When PtNi₃Ge₂ (space group No. 99) is calculated with GGA-PBEsol, the volume is 12.8 Å³/atom.
When Ta₂Nb₃HfC₆ (space group No. 156) (using the Ta₂Nb₃VC₆ cell parameters) is calculated with HSE06 hybrid DFT, the density of states within about 0.4 eV of the Fermi level is 0.258 states/eV per atom.
We ran r2SCAN+D3(BJ)-ATM on Nb₂Pd₂LiAg (space group No. 38) (using the Zr₂Pd₂LiAg cell parameters) and found that its density of states within about 0.2 eV of the Fermi level is 0.725 states/eV per atom.
We ran GGA-PBEsol on Cs₂ZnCl₂Br₂ (space group No. 139) and found that its formation energy is -1.62 eV/atom.
We ran GGA-PBEsol on Pd₁₀ZnCd (space group No. 12) and found that its volume is 14.7 Å³/atom.
When Ta₇Pt (space group No. 139) is calculated with WC, the density of states within about 0.2 eV of the Fermi level is 0.704 states/eV per atom.
When InGaZnO₄ (space group No. 74) is calculated with r2SCAN meta-GGA (remark: without LO-TO splitting), the highest zone-center phonon frequency is 647 cm-1.
When PtSn₂S₃Se₃ (space group No. 156) is calculated with rVV10 (remark: without LO-TO splitting), the highest zone-center phonon frequency is 299 cm-1.
When Y₂NiIn (space group No. 123) is calculated with rMS-RPBEl, the density of states within about 0.2 eV of the Fermi level is 0.621 states/eV per atom.
We ran HSE06 hybrid DFT on Ti₂Ni₂GeSi (space group No. 160) and found that its calculated band gap is 0.94 eV.
We ran HSE06 hybrid DFT on Hf₅TiS₆ (space group No. 189) (biaxial ε_∥ = -1%, (0001) plane) and found that its volume is 16.4 Å³/atom.
When Zn6SSeTe4 (space group P3m1) is calculated with GGA-PBEsol (remark: without LO-TO splitting), the highest zone-center phonon frequency is 309 cm-1.
When PdNi2Al (space group P4/mmm) (at 7.5 GPa) is calculated with HSE12 (remark: doubtful: the cell isn't fully relaxed), the density of states within about 0.2 eV of the Fermi level is 0.209 states/eV per atom, the spin polarisation near the Fermi level is -23.01 % and the largest spin moment on one atom is 0.549 μB.
When Rb₂AuAs (space group No. 63) is calculated with AM05, the hole mass (harmonic mean over directions) is 1.260 m_e.
We ran GGA-PBEsol on CaBeZn₂O₄ (space group No. 121) and found that its elastic constant C13 is 119.0 GPa, its elastic constant C33 is 87.77 GPa, its elastic constant C44 is 79.78 GPa, its Poisson's ratio (Hill average) is 0.334, its longitudinal speed of sound in a polycrystal is 5.810 km/s and its transverse speed of sound in a polycrystal is 2.899 km/s.
We ran DFT-LDA on half-Heusler ZrCoAs (+2.4% (001) biaxial strain, out-of-plane dimension fixed) and found that its calculated band gap is 1.19 eV.
When Pb₄ZnSe₂Te₃ (space group No. 160) (using the Pb₄CdSe₂Te₃ cell parameters) is calculated with r2SCAN meta-GGA, the calculated smallest direct gap is 0.956 eV.
We ran r2SCAN meta-GGA on Li2CdSiSe3Te (space group Cm) and found that its hole mass (harmonic mean over directions) is 1.012 m_e.
When Pt₂Se₃Te (space group No. 156) (+2% strain along the [11̄00] axis, no transverse cell relaxation) is calculated with optPBE-vdW, the calculated band gap is 0.00 eV.
We ran r2SCAN meta-GGA on Na₂PdH₆ (space group No. 225) and found that its calculated band gap is 3.24 eV.
When NiGe (space group P213) is calculated with DFT-LDA, the formation energy is -0.24 eV/atom.
We ran HSE06 hybrid DFT on GeSi7C2 (space group R3m) and found that its volume is 16.3 Å³/atom.
We ran GAM on pyrite-type MgO₂ (biaxial ε_∥ = -1.5%, (001) plane) and found that its energy relative to the unstrained cell is 4.091 meV/atom and its mean in-plane stress, positive in tension is -4.212 GPa.
We ran r2SCAN meta-GGA on Ti₂P (space group No. 189) and found that its volume is 14.7 Å³/atom.